Calculated properties

Compound, Case, Theory, Remark, Result
a-Ta₂O₅ with a surface OH coverage of 4.7 per nm², "reaction O-H* + Ru(C6H6)(chd) → O-Ru(chd)(C6H6·H)* (Ru(C6H6)(chd) = (benzene)(1,3-cyclohexadiene)ruthenium), in-plane cell area 1.27 nm²", HSE06-D3(BJ)//r²SCAN+rVV10, not checked against measurements; one patch of a glass that a learned potential made; the slab has a lower form, "reaction energy before product desorption, relative to the separated reactants, with the surface annealed -0.64 eV"
clean Cu(111), "tricarbonyl(trimethylenemethane)ruthenium adsorbed on a full inhibitor layer of methanesulfonic acid (bound by MeSO3H → CH3SO3* + ½ H2; 5.4 per nm²), in-plane cell area 1.48 nm²", r²SCAN+rVV10, not checked against measurements; the reference layer relaxed to a lower form, "energy of molecular adsorption, with negative values meaning bound -0.50 eV"
amorphous 4:1:1 indium-gallium-zinc oxide, "In atom (bonded to 6 O; 3.84 Å from the defect) at an O vacancy holding one H (charge -1; as H on metal; the missing O was bonded to 2 In and 1 Ga; nearest metals In at 1.7 Å, In at 1.8 Å, In at 2.1 Å, In at 3.0 Å and In at 3.6 Å)", DFT-r2SCAN, "not checked against measurements; a learned potential made the glass; it may ionize in a larger cell; metals trap two of the electrons, and in HSE06 such forms are almost never as stable as charge +1; without the cell's charged background, about 0.2 eV higher per unit of positive charge; with the core hole its sign may differ", In 1s BE shift (initial state only) vs. mean In BE of the defect-free film -0.14 eV; initial-state In 1s core-level shift (CLS) from the same atom's binding energy in the pristine structure -0.01 eV
a bilayer of H-WSTe (Te-W-S from the bottom) on MoSe2 sliding from AbA BaB to AbA CbC stacking, "sites lettered from the bottom, anions in capitals, strained to a common lattice", optB86b-vdW, not checked against measurements, "lattice constant a 3.317 Å; Δ(V_vac,top − V_vac,bottom) 15.9 mV; switchable out-of-plane polarization P_2D (half the absolute change in dipole per area) 0.070 pC/m"